Calculated properties

Crystal  Symmetry  Method  Result
Cs$_{3}$Lu$_{2}$Cl$_{9}$  R-3c, No. 167  r2SCAN+rVV10  cell volume per atom 30.4 A^3/atom
wurtzite-stannite Cu$_{2}$CdGeSe$_{4}$  -  r²SCAN  44 component of the elastic stiffness tensor in Voigt notation 20.2 GPa; 55 component of the elastic stiffness tensor in Voigt notation 21.5 GPa; 66 component of the elastic stiffness tensor in Voigt notation 23.5 GPa